zincblende SnGe was studied in LAK (remark: doubtful), where its density of electronic states g(E) within roughly 0.2 eV on either side of the Fermi level equals 0.011 states/eV per atom and its energy difference ΔE with respect to the I4̄m2 phase equals -400.0 meV/atom.

Within PBE, TiTa (Cmmm, No. 65) (+1% isotropic strain within the (010) plane) is found to have a density of states at the Fermi level of 1.861 states/eV per atom, a mean Fermi speed of 3.385 10⁵ m/s, an elastic strain energy of 1.935 meV/atom and an average in-plane stress (σxx + σyy)/2 (tensile > 0) of 1.798 GPa.

LiAgCO3 (P21/c) (P21 order with 83% unlike pairs) was studied in HSE06@PBE, where its calculated E_gap equals 3.48 eV.

Hf2TaS5Se (P3m1) (+2% uniaxial strain along [1-100]) was studied in PBE+D3(BJ), where its mean transverse normal strain equals -0.342 %.

Within PBE+D3(BJ), SnTi₂MoS₈ (P3m1, No. 156) is found to have a volume of 18.8 Å3/atom.

Within PET-OMat-S+D3(BJ) (machine-learned potential), Mg3ZnO4 (Pm-3m) is found to have an energy difference ΔE with respect to the R3̄m phase of -3.09 meV/atom.

Within PBE, Ba₂CuCrF₈ (Fmmm, No. 69) (+1.5% isotropic strain within the (100) plane) is found to have a maximum first-shell F–neighbour separation r_max of 1.974 Å and a (100) out-of-plane strain of -1.346 %.

Within PBE, Al₄PN₃ (P4̄3m, No. 215) is found to have a bulk elastic modulus of 145 GPa.